Calculated properties

reduced-density amorphous InGaZnO4 (ρ = 5.24 g cm⁻³), Ga atom (bonded to 4 O and 1 H; to 4 O without the defect; 1.85 Å from the defect) at an O vacancy holding two H (charge +2; as one H on metal and a hydroxyl; the missing O was bonded to 2 Ga and 1 Zn; nearest metals Ga at 1.9 Å, Ga at 1.9 Å, Zn at 2.6 Å, In at 3.6 Å and Ga at 3.8 Å) by DFT-r2SCAN (remark: such values missed their lab check; a learned potential made the glass) -> nuclear quadrupole coupling constant C_Q of ⁷¹Ga 26.5 MHz, quadrupolar asymmetry parameter ηQ 0.36